Simulation summary

HSE06 ΔSCF on r2SCAN+rVV10 geometries predicts that a Si atom (in C5H16NSi2; bonded to N and 2 C, and to N of the surface) of reacted SiMe3(NHSiMe3) (split into C5H16NSi2 (on N and Si) and CH3 (on Si)) on clean β-Si₃N₄(0001) surface (adsorption density 0.67 nm⁻²) (remark: not checked against measurements; the surface is metastable, as it has a lower form; other products may be lower) has a core-level Si 2p3/2 binding-energy shift (relative to Si bonded to N and 3 C in gaseous SiMe3(NHSiMe3)) of 1.18 eV. RPBE ΔSCF on r2SCAN+rVV10 geometries gives a Si atom (in SiH2; bonded to 2 H, and to 2 Pt of the surface) of the adsorbed product of the step SiH2Cl* → SiH2* + Cl* (earlier: SiH2Cl2 dissociates at its bond to Cl) on bare Pt(111) surface (adsorption density 0.94 nm⁻²) (remark: not checked against measurements; the program warned about the relaxation's electronic state; the product may have lower forms) a core-level Si 2p3/2 binding-energy shift (relative to Si bonded to 2 H and 2 Cl in gaseous SiH2Cl2, after adding the adsorbate-free surface's work function) of -3.78 eV. HSE06 ΔSCF on r2SCAN+rVV10 geometries predicts that a Si atom (in SiH3; bonded to 3 H, and to Ge of the surface) of reacted Si2H6 (split into ClH3Si (with Cl from the slab, with no bond to the surface) and SiH3 (on Ge)) on Si0.5Ge0.5(100)-(2×1), with one Cl on each dimer atom (coverage 0.82 per nm²) (remark: not checked against measurements; one random arrangement of the alloy; other products may be lower) has a core-level Si 2p3/2 binding-energy shift (relative to Si bonded to 3 H and Si in gaseous Si2H6) of -1.02 eV. PBEsol ΔSCF on r2SCAN+rVV10 geometries gives a Si atom (in a molecule with no bond to the surface; bonded to 3 H and N) of intact adsorbed SiH3(NEt2) on (101) surface of α-cristobalite SiO₂ with a single-silanol density of 4.9 nm⁻² (adsorption density 0.61 nm⁻²) (remark: not checked against measurements) a core-level Si 2p3/2 binding-energy shift (relative to Si bonded to 3 H and N in gaseous SiH3(NEt2)) of 0.24 eV. r2SCAN ΔSCF on r2SCAN+rVV10 geometries predicts that a Si atom (in C4H11NSi; bonded to H and N, and to O and Ru of the surface) of reacted SiH3(NEt2) (split into C4H11NSi (on O and Ru) and 2 × H (on Ru)) on (0001) face of ruthenium with 25% of its hcp hollows filled by oxygen in a 2×2 superstructure (adsorption density 0.99 nm⁻²) (remark: not checked against measurements; other products may be lower) has a core-level Si 2p3/2 binding-energy shift (relative to Si bonded to 3 H and N in gaseous SiH3(NEt2), after adding the adsorbate-free surface's work function) of -1.17 eV, an initial-state part of the Si 2p3/2 shift (relative to Si bonded to 3 H and N in gaseous SiH3(NEt2), after adding the adsorbate-free surface's work function) of 1.60 eV and a final-state (screening) part of the Si 2p3/2 shift (relative to Si bonded to 3 H and N in gaseous SiH3(NEt2), after adding the adsorbate-free surface's work function) of -2.77 eV. PBEsol ΔSCF on r2SCAN+rVV10 geometries gives a Si atom (in C6H12NSi2; bonded to N and 3 C; one of 2 alike) of reacted SiMe3(NHSiMe3) (split into C6H12NSi2 (on Ti) and 7 × H (on Ti)) on bare Ti(0001) surface (adsorption density 0.84 nm⁻²) (remark: not checked against measurements; other products may be lower) a core-level Si 2p3/2 binding-energy shift (relative to Si bonded to N and 3 C in gaseous SiMe3(NHSiMe3), after adding the adsorbate-free surface's work function) of -0.79 eV. PBEsol ΔSCF on r2SCAN+rVV10 geometries predicts that a Si atom (bonded to 3 H, and to O of the surface) of intact adsorbed SiH3Cl on clean α-Al₂O₃(0001) (adsorption density 0.73 nm⁻²) (remark: not checked against measurements; partly dissociated, with a bond stretched by over 18%; at best metastable, as a reacted form is lower; a bond of the surface opens) has a core-level Si 2p3/2 binding-energy shift (relative to Si bonded to 3 H and Cl in gaseous SiH3Cl) of -0.61 eV. r2SCAN ΔSCF on r2SCAN+rVV10 geometries gives a Si atom (bonded to 2 H and 2 N, and to 2 Cu of the surface) of intact adsorbed SiH2(NEt2)2 on bare Cu(111) surface (adsorption density 0.67 nm⁻²) (remark: not checked against measurements) a core-level Si 2p3/2 binding-energy shift (relative to Si bonded to 2 H and 2 N in gaseous SiH2(NEt2)2, after adding the adsorbate-free surface's work function) of -0.53 eV, an initial-state part of the Si 2p3/2 shift (relative to Si bonded to 2 H and 2 N in gaseous SiH2(NEt2)2, after adding the adsorbate-free surface's work function) of 2.24 eV and a final-state (screening) part of the Si 2p3/2 shift (relative to Si bonded to 2 H and 2 N in gaseous SiH2(NEt2)2, after adding the adsorbate-free surface's work function) of -2.77 eV. PBEsol ΔSCF on r2SCAN+rVV10 geometries gives a Si atom (in C4H13N2Si; bonded to H and 2 N, and to N of the surface) of the adsorbed product of the step N-H* + SiH(NMe2)3 → N-SiH(NMe2)2* + HNMe2 on TiN(111) slab capped by a complete layer of NH in place of the next N plane (adsorption density 1.08 nm⁻²) (remark: not checked against measurements; an idealized termination; the product may have lower forms; the hole is probably overscreened in this small cell) a core-level Si 2p3/2 binding-energy shift (relative to Si bonded to H and 3 N in gaseous SiH(NMe2)3, after adding the adsorbate-free surface's work function) of -2.17 eV. r2SCAN ΔSCF on r2SCAN+rVV10 geometries predicts that a Si atom (in C4H13N2Si; bonded to H and 2 N, and to O of the surface) of the adsorbed product of the step O-H* + SiH(NMe2)3 → O-SiH(NMe2)2* + HNMe2 on ZnO(0001) (wurtzite, hydroxylated, 5.6 bridging OH/nm²) (adsorption density 0.92 nm⁻²) (remark: not checked against measurements; the slab has an unscreened polarization field; the product may have lower forms) has a core-level Si 2p3/2 binding-energy shift (relative to Si bonded to H and 3 N in gaseous SiH(NMe2)3) of -1.53 eV, an initial-state part of the Si 2p3/2 shift (relative to Si bonded to H and 3 N in gaseous SiH(NMe2)3) of -0.51 eV and a final-state (screening) part of the Si 2p3/2 shift (relative to Si bonded to H and 3 N in gaseous SiH(NMe2)3) of -1.02 eV. r2SCAN ΔSCF on r2SCAN+rVV10 geometries predicts that a Si atom (in Cl5Si2; bonded to 2 Cl and Si, and to Ge of the surface) of reacted Si2Cl6 (split into Cl5Si2 (on Ge) and Cl (on Ge)) on clean Ge(100)-p(2×2) surface with asymmetric dimers (adsorption density 0.78 nm⁻²) (remark: not checked against measurements; other products may be lower) has a core-level Si 2p3/2 binding-energy shift (relative to Si bonded to 3 Cl and Si in gaseous Si2Cl6) of -2.77 eV, an initial-state part of the Si 2p3/2 shift (relative to Si bonded to 3 Cl and Si in gaseous Si2Cl6) of -0.74 eV and a final-state (screening) part of the Si 2p3/2 shift (relative to Si bonded to 3 Cl and Si in gaseous Si2Cl6) of -2.03 eV. HSE06 ΔSCF on r2SCAN+rVV10 geometries gives a Si atom (bonded to 3 C and N) of intact adsorbed SiMe3(NMe2) on bare 4H-SiC(11-20) (coverage 0.93 per nm²) (remark: not checked against measurements; at best metastable, as a reacted form is lower) a core-level Si 2p3/2 binding-energy shift (relative to Si bonded to N and 3 C in gaseous SiMe3(NMe2)) of 0.93 eV. HSE06 ΔSCF on r2SCAN+rVV10 geometries gives a Si atom (bonded to 3 C and Cl) of intact adsorbed SiMe3Cl on surface-fluorinated monoclinic HfO₂(001) bearing 7.6 bridging fluorine atoms per square nanometer (adsorption density 0.95 nm⁻²) (remark: not checked against measurements; one of several forms of this termination; the surface is metastable, as it has a lower form; at best metastable, as a reacted form is lower) a core-level Si 2p3/2 binding-energy shift (relative to Si bonded to 3 C and Cl in gaseous SiMe3Cl) of 0.27 eV. RPBE ΔSCF on r2SCAN+rVV10 geometries gives a Si atom (in C2H7NSi; bonded to H and N, and to O and Ir of the surface) of reacted SiH3(NMe2) (split into C2H7NSi (on Ir and O), H (on Ir) and OH (with O from the slab, with no bond to the surface)) on Ir(111), with a quarter layer of O in fcc hollows (2×2) (coverage 0.98 per nm²) (remark: not checked against measurements; other products may be lower) a core-level Si 2p3/2 binding-energy shift (relative to Si bonded to 3 H and N in gaseous SiH3(NMe2), after adding the adsorbate-free surface's work function) of -0.90 eV. RPBE ΔSCF on r2SCAN+rVV10 geometries predicts that a Si atom (in C3H9Si; bonded to 3 C, and to 3 Re of the surface) of the adsorbed product of the step SiMe3(NMe2) → SiMe3* + NMe2* on bare Re(0001) surface (adsorption density 0.95 nm⁻²) (remark: not checked against measurements; the product may have lower forms) has a core-level Si 2p3/2 binding-energy shift (relative to Si bonded to N and 3 C in gaseous SiMe3(NMe2), after adding the adsorbate-free surface's work function) of -1.13 eV. PBEsol ΔSCF on r2SCAN+rVV10 geometries predicts that a Si atom (in C8H23N2Si; bonded to 2 H and 2 N, and to O of the surface) of reacted SiH2(NEt2)2 (turned into C8H23N2Si (with H from the slab, on Ga and O)) on amorphous InGaZnO₄ surface at a coverage of 6.9 OH per nm² (adsorption density 0.43 nm⁻²) (remark: not checked against measurements; one small patch, and a learned potential made the glass; the surface is metastable, as it has a lower form; other products may be lower) has a core-level Si 2p3/2 binding-energy shift (relative to Si bonded to 2 H and 2 N in gaseous SiH2(NEt2)2) of -0.09 eV. HSE06 ΔSCF on r2SCAN+rVV10 geometries gives a Si atom (bonded to H and 3 C) of intact adsorbed SiHMe3 on bare TiO₂ anatase (101) surface (adsorption density 0.86 nm⁻²) (remark: not checked against measurements) a core-level Si 2p3/2 binding-energy shift (relative to Si bonded to H and 3 C in gaseous SiHMe3) of -0.06 eV. RPBE ΔSCF on r2SCAN+rVV10 geometries predicts that a Si atom (in C8H21N2Si; bonded to 2 H and 2 N, and to 2 W of the surface) of reacted SiH2(NEt2)2 (split into C8H21N2Si (on W) and H (on W)) on bare W(110) (coverage 0.67 per nm²) (remark: not checked against measurements; other products may be lower) has a core-level Si 2p3/2 binding-energy shift (relative to Si bonded to 2 H and 2 N in gaseous SiH2(NEt2)2, after adding the adsorbate-free surface's work function) of -0.66 eV.